Computed values

amorphous InGaZnO4 (cooled at 3 K/ps), O atom (bonded to 2 In, 1 Ga and 1 Zn at 1.98 to 2.20 Å), defect-free, quenched sample 1 by LAK on r²SCAN geometries (remark: such values missed their lab check; a learned potential made the glass) → C_Q(¹⁷O) 3.86 MHz